{"formula": "gas-phase reaction IrF → Ir + F", "xc": "CCSD(T)//PBE0-D3(BJ)", "remark": "not checked against measurements; spin-orbit coupling is treated only roughly; the program warned about an electronic state", "bond dissociation enthalpy at 298 K [kJ/mol]": 319.4}
{"formula": "gas-phase reaction Ge(NEtMe)2 → Ge(NEtMe) + NEtMe", "xc": "PBE0-D3(BJ)", "remark": "not checked against measurements", "bond dissociation enthalpy at 298 K [kJ/mol]": 272.9, "reaction entropy at 298 K and 1 bar [J/(mol K)]": 211}
{"formula": "gas-phase reaction Si(nBu)F3 → SiF3 + nBu", "xc": "ωB97M(2)//PBE0-D3(BJ)", "bond dissociation enthalpy at 298 K [kJ/mol]": 415.3}
{"formula": "the gas-phase reaction SbH2(NHMe) → SbH2 + NHMe", "xc": "CCSD(T)//PBE0-D3(BJ)", "remark": "not checked against measurements", "bond dissociation enthalpy at 298 K [kJ/mol]": 229.9}
{"formula": "gas-phase reaction RuCpH(CO)2 → RuH(CO)2 + Cp", "xc": "r2SCAN-D4//PBE0-D3(BJ)", "remark": "not checked against measurements", "bond dissociation enthalpy at 298 K [kJ/mol]": 442.0}
{"formula": "the gas-phase reaction Al(NMe2)(OiPr)2 → Al(OiPr)2 + NMe2", "xc": "ωB97M-V//PBE0-D3(BJ)", "remark": "not checked against measurements", "bond dissociation enthalpy at 298 K [kJ/mol]": 396.7, "Gibbs energy of reaction at 298 K and 1 bar [kJ/mol]": 338, "Gibbs energy of reaction at 500 K and 1 bar [kJ/mol]": 298, "Gibbs energy of reaction at 700 K and 1 bar [kJ/mol]": 259}
{"formula": "gas-phase reaction BCpCl2 → BCl2 + Cp", "xc": "PBE0-D3(BJ)", "remark": "not checked against measurements", "bond dissociation enthalpy at 298 K [kJ/mol]": 346.9, "reaction entropy at 298 K and 1 bar [J/(mol K)]": 184}
{"formula": "gas-phase reaction CrO2(NH2)2 → CrO2(NH2) + NH2", "xc": "r2SCAN-D4//PBE0-D3(BJ)", "remark": "not checked against measurements", "bond dissociation enthalpy at 298 K [kJ/mol]": 284.3}
{"formula": "gas-phase reaction Si(GeH3)(OMe)3 → Si(OMe)3 + GeH3", "xc": "ωB97M(2)//PBE0-D3(BJ)", "bond dissociation enthalpy at 298 K [kJ/mol]": 325.3}
{"formula": "gas-phase reaction Sn(allyl)Cl3 → SnCl3 + allyl", "xc": "r2SCAN-D4//PBE0-D3(BJ)", "remark": "not checked against measurements", "bond dissociation enthalpy at 298 K [kJ/mol]": 184.0}
{"formula": "gas-phase reaction NbF4(OiPr) → NbF4 + OiPr", "xc": "ωB97M(2)//PBE0-D3(BJ)", "remark": "not checked against measurements", "bond dissociation enthalpy at 298 K [kJ/mol]": 399.8}
{"formula": "the gas-phase reaction Ru(CO)4(CNMe) → Ru(CO)4 + CNMe", "case": "CNMe: methyl isocyanide", "xc": "CCSD(T)//PBE0-D3(BJ)", "bond dissociation enthalpy at 298 K [kJ/mol]": 155.0}